Simulation summary

[B3LYP-D4/C-PCM] fourth transition state in the aqueous cleavage of the Si-N bond of Si(NH2)3-N(CH3)SiH3 (a cluster model of SiCN) by HF, 3 further explicit waters, etchant at 1 mol/L, associative path; at this point: Si-N breaks: internuclear distance of the scissile Si–N bond to the leaving group = 2.518 Å, magnitude of the imaginary wavenumber = 104 cm⁻¹
[HSE06 (partly with r²SCAN force constants) + T-matrix and Boltzmann transport] 4H-silicon carbide (P6_3mc, no. 186), Sc_Si, 4H polytype, quasicubic silicon site, -1 charge state, defect density 1 × 10²⁰ cm⁻³, without phonon-electron scattering (remark: the same calculation in r2SCAN missed its lab check on dopants that give free carriers; the defect's scattering is probably a little low; from a small supercell, whose images affect the defect strongly): ⟨τph-def⁻¹⟩ at 2 THz (IFC perturbation only) = 0.26 ns⁻¹, ⟨τph-def⁻¹⟩ at 3 THz (IFC perturbation only) = 1.4 ns⁻¹, ⟨τph-def⁻¹⟩ at 4 THz (IFC perturbation only) = 6.0 ns⁻¹, ⟨τph-def⁻¹⟩ at 6 THz (IFC perturbation only) = 130 ns⁻¹, ⟨τph-def⁻¹⟩ at 8 THz (IFC perturbation only) = 130 ns⁻¹, ⟨τph-def⁻¹⟩ at 12 THz (IFC perturbation only) = 44 ns⁻¹
[hybrid DFT (HSE06)] rutile stannic oxide, Mo_Sn (remark: a further charge may be stable): highest stable charge state = 2 e, lowest stable net charge = 0.00 e
[r²SCAN+rVV10] wurtzite AlN with Zn on 12.5% of the cation sites and Zr on 12.5% of the cation sites, stress-free, one quasi-random Al36Zn6Zr6N48 cell (remark: this method missed its lab check): ordinary component of the high-frequency dielectric tensor, E ⊥ c = 4.96, εzz^∞ (z ∥ c) = 5.21
[hybrid DFT (HSE06)] ferroelectric orthorhombic hafnium dioxide, C_O, charge -1, spin 1/2, on the O site with 4 Hf at a mean 2.18 Å, about C1 symmetry, nucleus: Hf with 6 O at 2.09 to 2.31 Å and 1 C at 2.21 Å, 2.21 Å from the atom with the most spin (remark: the electron may be partly the host's own; the isotropic part lacks core polarization): isotropic component of the ¹⁷⁷Hf hyperfine tensor = 83.0 MHz, ¹⁷⁷Hf dipolar HFC A_dip (A∥ = A_iso + 2A_dip) = 11.6 MHz
[optB88-vdW//rev-vdW-DF2] Cu(hfac)(vtms) adsorbed on Al-terminated θ-CuAl2(001) precovered with 21.9 Cu per nm², 1.83 nm² cell, hfac: hexafluoroacetylacetonate, vtms: vinyltrimethylsilane, SiC5H12 (remark: the same calculation in rev-vdW-DF2 missed its lab check on clean surfaces; the surface itself rearranges; the layer rearranges into a lower form than its reference; it may split as it lands; the layer is metastable): E_ads (negative if bound) = -2.33 eV
[scalar-relativistic PBE0] isolated neutral Be–Tl atom pair, zero of energy at infinitely separated atoms, lowest electronic state obtained (remark: not checked against measurements): pair potential V(r) at r = 0.15 Å = 9333.3 eV, pair potential V(r) at r = 0.2 Å = 5186.0 eV, pair potential V(r) at r = 0.25 Å = 3211.9 eV, pair potential V(r) at r = 0.3 Å = 2125.2 eV, pair potential V(r) at r = 0.35 Å = 1455.1 eV, pair potential V(r) at r = 0.4 Å = 1023.3 eV
[LAK on r²SCAN geometries] low-density a-InGaZnO4 model with ρ = 5.53 g·cm⁻³, O atom (bonded to 1 In, 1 Ga and 2 Zn at 1.90 to 2.32 Å), undefected host, quenched structure no. 1 (remark: such values missed their lab check; a learned potential made the glass; the sign means little, as η is near 1): NQCC C_Q for ¹⁷O = -1.00 MHz
[PBE0-D3(BJ)//ωB97X-D3(BJ)] the gas-phase dissociative ionization e⁻ + BMe2(OCH2CF3) → BMe2 + OCH2CF3⁺ (rearranged) + 2 e⁻ (remark: not checked against measurements): thermochemical threshold Eth(0 K) = 13.61 eV
[RPBE//PBE0-D3(BJ)] the gas-phase reaction Al(CH3CH(CH2)CH3)2(EtCp) → Al(cyclo[C(CH2)CHCHCHCH])(CH3CH(CH2)CH3)2 + CH3 (remark: not checked against measurements): heat of reaction, ΔH, at 298 K = 254.6 kJ/mol
[r²SCAN + a Boltzmann size-effect model] bcc metallic lithium, (110) single crystal, in-plane transport perpendicular to [1-11], fully diffuse surface scattering (p = 0): thin-film resistivity at 295 K and 5 nm thickness = 18.9 μΩ cm, thin-film resistivity at 295 K and 10 nm thickness = 14.7 μΩ cm, thin-film resistivity at 295 K and 20 nm thickness = 12.3 μΩ cm
[transition-state theory on r²SCAN+rVV10] clean TiN (100) facet, H2O adsorbed on a full inhibitor layer of butanethiol (bound by BuSH → C4H9S* + ½ H2; 5.6 per nm²), lateral cell area 1.78 nm², under 10 Pa of gas (remark: this method missed its lab check on layers' densities and losses; includes a rearrangement of the surface): common logarithm of the fraction of sites occupied by the intact molecule at equilibrium at 250 °C, disregarding reactions = -5.2